DFT results

formula, symmetry, system, functional, remark, result
Sn3SSe5, P3m1, -, r2SCAN+D3(BJ), -, directionally averaged hole effective mass (harmonic mean) 0.535 m0
CdSnSiO5, C2/c, at 4 GPa, DFT-HSE06, -, longest center-to-vertex distance in the Si coordination polyhedron 1.631 Å; ΔV/V -3.883 %
Ti3WCN, Imm2, -, SOGGA, doubtful: it includes the strain energy of another functional's geometry, heat of formation -0.87 eV/atom
WPt2Ni, I-4m2, -, DFT-r2SCAN, -, heat of formation -0.19 eV/atom
CaSnTe2, P4/mmm, -, DFT (LDA), doubtful: the cell and its end members may not have kept one structure, "energy of mixing ΔE_mix (reference states: SnTe and CaTe, both in space group Fm-3m) 24.22 meV/atom"
RbCaBr3, Pm-3m, -, DFT-HSE06, -, calculated density 3.261 g/cc; average distance from each atom to its closest neighbor 3.091 Å; cell length a 5.708 Å; mean Br-site bond distance (CN = 2) 2.854 Å
RbAlMo2O8, P-3m1, -, SevenNet-l3i5 (machine-learned potential), -, V/N 18.0 Å^3/atom
Pb2Sn2Se2TeS, Cm, +1.6% uniaxial strain along [010], PET-OMAD-S (machine-learned potential), -, V/N 27.9 Å^3/atom
IrCo3Al4, P4/mmm, -, DFT-r2SCAN, -, cell length a 2.879 Å; c lattice constant 11.44 Å; calculated density 8.354 g/cc; average distance from each atom to its closest neighbor 2.474 Å
TaRh, P4/mmm, -, DFT-HSE06, -, elastic stiffness constant C13 188.9 GPa; elastic stiffness constant C33 447.4 GPa; elastic stiffness constant C44 115.2 GPa; Poisson's ratio from the Hill-averaged bulk and shear moduli 0.345; polycrystalline longitudinal sound velocity 5.027 km s⁻¹; isotropic aggregate V_S 2.448 km s⁻¹
Sr6Al4AsP7, P1, -, DFT (LDA), doubtful: it includes the strain energy of another functional's geometry, heat of formation -1.04 eV/atom
Zr2TaVN4, P3m1, -, DFT-r2SCAN, -, phonon-limited basal-plane resistivity at room temperature 107.1 μΩ cm; phonon-limited resistivity along the c axis at room temperature 83.67 μΩ cm; electron-phonon coupling parameter 0.760; mean free path l_e of conduction electrons at room temperature 2.399 nm
MnNiO2, Cmmm, at 8 GPa, DFT (LDA), -, D(E) averaged from about 0.2 eV below to about 0.2 eV above E_F 0.734 states/eV per atom; spin polarization near E_F 13.28 %; maximum local spin moment 3.743 μB
CdEr3N, Pm-3m, -, HISS, -, D(E) averaged from about 0.2 eV below to about 0.2 eV above E_F 0.186 states/eV per atom; spin polarization near E_F -15.82 %; maximum local spin moment 2.997 μB
Tl2SbBi, I-42d, -, DFT-PBEsol, -, heat of formation 0.20 eV/atom
MgTl2S4, R-3m, -, rVV10, -, heat of formation -0.59 eV/atom